{"compound": "Mn₂(CO₃)₃ (manganese(III) carbonate)", "space_group": "P1̄", "method": "r2SCAN+U shifted to the HSE06 gap", "refractive index at long wavelengths": 1.79, "electronic permittivity": 3.20, "refractive index at 589 nm": 1.94, "birefringence at long wavelengths": 0.311, "birefringence at 589 nm": 0.490, "onset of direct absorption at 1 per μm [eV]": 2.61}
{"compound": "K₂SO₄ (potassium sulfate)", "space_group": "Pnma", "method": "r2SCAN shifted to the HSE06 gap", "refractive index at long wavelengths": 1.54, "electronic permittivity": 2.38, "refractive index at 589 nm": 1.55, "birefringence at long wavelengths": 0.006, "birefringence at 589 nm": 0.006, "Abbe number": 86, "measured": "refractive index 1.502 (visible light), size of the birefringence 0.004"}
{"compound": "In₂SnI₂Cl₂", "space_group": "Immm", "method": "r2SCAN+rVV10 shifted to the HSE06 gap", "refractive index at long wavelengths": 2.57, "electronic permittivity": 6.62, "refractive index at 589 nm": 3.05, "birefringence at long wavelengths": 0.425, "birefringence at 589 nm": 0.939, "onset of direct absorption at 1 per μm [eV]": 1.99}
{"compound": "LiCaPuF₈", "space_group": "C2", "method": "r2SCAN shifted to the HSE06 gap", "refractive index at long wavelengths": 1.65, "electronic permittivity": 2.71, "refractive index at 589 nm": 1.68, "birefringence at long wavelengths": 0.061, "birefringence at 589 nm": 0.071, "Abbe number": 21}